Task: estimate the RPBE result for Zr₂Ni (I4/mcm, tetragonal) (under an applied pressure of 1.5 GPa).
Answer: DOS within ~0.2 eV of EF 1.008 states/eV per atom